Crystal & Symmetry & Method & Calculated min. direct gap [eV] & observed \\
\hline
copper aluminium diselenide & No. 166 & DFT (r2SCAN) & 2.126 & CuAlSe2 (I-42d): band gap 2.6 eV \\